Calculated properties

hybrid DFT (HSE06) run on alpha-VIr (space group Cmmm) (remark: without LO-TO splitting) finished: top optical phonon = 393 cm-1
DFT (r2SCAN) run on calcium ferrite-type strontium indate (remark: without LO-TO splitting) finished: top optical phonon = 604 cm-1
DFT (r2SCAN) run on Cs2BeO2 (space group I4/mmm) (remark: without LO-TO splitting) finished: top optical phonon = 1451 cm-1
DFT (r2SCAN) run on YTiN2 (space group R-3m) (remark: without LO-TO splitting) finished: top optical phonon = 594 cm-1